Simulation summary

With DFT-PBEsol, we obtain for As1 Ga4 N2 P1 [R3m] (remark: without LO-TO splitting) a highest optical phonon frequency at Γ of 606 1/cm.

Calculations on stannous telluride [R-3m] ((0001) biaxial strain, ε∥ = +1.5%, ε⊥ = 0) with optPBE-vdW yield an E_strain of 3.643 meV per atom and a mean biaxial stress (tension positive) of 1.056 GPa.